PBEsol gives Ti2SiO6 (space group #5) a static k value of 7.